Task: estimate the DFT-r2SCAN result for a Si dangling bond (backed by three C) with added SH near the interface of SiO2 on the polar faces of 4H-SiC (model 3) (0.7 Å into the 4H-SiC from interface 1, the Si face, (0001), of 4H-SiC against SiO2) (remark: one site in one model; shallow levels aren't counted; a lower structure may be missing; its depth differs with its charge).
Answer: stable charge across the gap of 4H-SiC 0.00 e